First-principles data

We ran ωB97X-D3(BJ) on gaseous WOCl4(NHMe2)⁺ (doublet, in loosely held pieces, cation of: tetrachloro(dimethylamine)oxotungsten) and found that its integrated spin density on each Cl atom (Hirshfeld partitioning) is 0.00.

We ran ωB97X-D3(BJ) on gaseous HfEtCl3⁻ (doublet, anion of: trichloro(ethyl)hafnium) and found that its integrated spin density on each Cl atom (Hirshfeld partitioning) is 0.04.